Calculated properties

Cs3Ba2CeO6 (space group C2/m)
functional: r2SCAN
net magnetization: 0.1 μB/atom

BrCl₅Cs₂Ir (space group I4mm, no. 107)
functional: r2SCAN+rVV10
volume: 29 Å³ per atom

Mg2Ru5SnSi2 (space group P4/mbm)
functional: r2SCAN
electric field gradient Vzz at Mg: 0.74 ×10²¹ V/m²
EFG asymmetry parameter η at the Mg site: 0.94
unsigned quadrupole coupling constant (QCC) of Mg: 3.58 MHz
highest Mg NQR frequency: 0.957 MHz
electric field gradient Vzz at Sn: 9.66 ×10²¹ V/m²
EFG asymmetry parameter η at the Sn site: 0.00

Zr2Pt9In (space group P4/mmm)
functional: r2SCAN
⟨q_Bader⟩(Zr): 1.96 e
⟨q_Bader⟩(Pt): -0.56 e
⟨q_Bader⟩(In): 1.11 e

Tb2SiI2 (space group P-3m1)
functional: r2SCAN+rVV10
volume: 33 Å³ per atom

K2Li2ZrSe4 (space group C2/m)
functional: r2SCAN
energy above the convex hull: 0.0 meV atom⁻¹
cohesive energy: 3.84 eV/atom
ρ: 3.76 g/cm^3

CaInPt (space group P6̄2m, no. 189)
functional: r2SCAN
electric field gradient Vzz at Ca: -0.90 ×10²¹ V/m²
EFG asymmetry parameter η at the Ca site: 0.14
unsigned quadrupole coupling constant (QCC) of Ca: 0.892 MHz
highest Ca NQR frequency: 0.191 MHz
electric field gradient Vzz at In: 3.67 ×10²¹ V/m²
EFG asymmetry parameter η at the In site: 0.69

AgCrSe₂ (silver chromium diselenide) (space group R3m, no. 160)
functional: r2SCAN
average spin moment per Cr atom including induced moments: 3 μB

TlCeAlS4 (space group P21/m)
functional: r2SCAN+rVV10 shifted to the HSE06 gap
theoretical absorption onset energy minus bandgap: 0.01 eV
photon energy at which the direct absorption coefficient reaches 10 μm⁻¹: 1.92 eV
α_dir(589 nm): 21 per μm
ideal solar cell efficiency for a 0.5 μm thick absorber with direct absorption only: 32.9 %

Mn₂NbTi (space group P4/mmm, no. 123)
functional: r2SCAN
CIE 1976 lightness: 81
CIE a*: -1
yellowness (b*): -2
chroma in the CIE L*a*b* colour space: 2

ClCoMoO₄ (space group P4/nmm, no. 129)
functional: r2SCAN+U+rVV10
energy above the convex hull: 113 meV atom⁻¹
ρ: 3.65 g/cm^3

MgFeTiO4 (space group P41)
functional: HSE06
theoretical smallest direct gap: 2.76 eV